Computed values

- monoclinic V2CdMgO7 in C2, no. 5: SCAN+rVV10 energy of mixing from Cd2V2O7 and Mg2V2O7 in the C2/m structure 0.563 meV/atom